quadruple perovskite CaCu3Mn4O12 (Im-3, No. 204), 600 K; r2SCAN+U; phonon frequency at which cumulative κ_lat reaches 50% of the total: 83 cm⁻¹; phonon frequency at which cumulative κ_lat reaches 90% of the total: 258 cm⁻¹